First-principles data

Ag₂PdHg₂Cl₈ (#12) by rMS-RPBEl (remark: doubtful: it includes the strain energy of another functional's geometry) => E_f -0.4 eV/atom
ordered Rb₀.₅NaLi₁.₅P (#166) by GGA-PBEsol (remark: without LO-TO splitting) => top zone-centre optical mode 596 1/cm